Calculated properties

When InCl3(ads) on surface-fluorinated α-phase Al2O3(0001) with 15.3 bridging F per 100 Å² (coverage 0.73 per nm², intact) is calculated with r2SCAN+rVV10, the min. nonbonded d(In···F), In in adsorbate, F in surface is 3.11 Å and the largest In-Cl bond length change, adsorbed minus free molecule is 0.008 Å.